Calculated properties

3C-silicon carbide, N_C–V_Si pair, 3C polytype, charge -1, spin 1, about C3v symmetry, nucleus: Si with 4 C at 1.82 to 1.91 Å, 1.82 Å from the atom with the most spin, mean of 3 alike / r2SCAN on HSE06 geometries (remark: the isotropic part lacks core polarization) / ²⁹Si isotropic hf coupling (A_xx + A_yy + A_zz)/3: 12.5 MHz / anisotropic ²⁹Si hyperfine constant b (A∥ = a + 2b): 0.11 MHz